| compound | space group | theory | formation enthalpy [eV per atom] |
|---|---|---|---|
| CrW3Cu4Al4 | I4mm | DFT (r2SCAN) | -0.07 |